HfWSi4 (space group F222)
functional: MACE-MPA-0 (machine-learned potential)
Voigt–Reuss–Hill shear modulus: 111.3 GPa
Young's modulus (Voigt–Reuss–Hill average): 278.6 GPa